First-principles data

According to TASK, an O vacancy near the interface of SiO$_{2}$ deposited on the polar faces of Al$_{0.25}$Ga$_{0.75}$N (1.0 Å into the amorphous SiO2 from interface 1, the metal face, (0001), of Al0.25Ga0.75N against SiO2) (remark: one site in one model; includes a wider rearrangement of the stack; the same calculation in HSE06 missed its lab check) has a +2/0 trap level above the Al$_{0.25}$Ga$_{0.75}$N valence band edge of 1.87 eV.
At the TASK level, a Si dangling bond (backed by three N) with As in place of the Si near the interface of Si3N4 on the polar faces of Al0.25Ga0.75N (1.0 Å into the amorphous Si3N4 from interface 2, the N face, (000-1), of Al0.25Ga0.75N against Si3N4) (remark: one site in one model; one charge is only metastable; the glass itself may hold the carrier; includes a wider rearrangement of the stack; the same calculation in HSE06 missed its lab check) shows a +1/0 trap level above the Al$_{0.25}$Ga$_{0.75}$N valence band edge of 0.06 eV.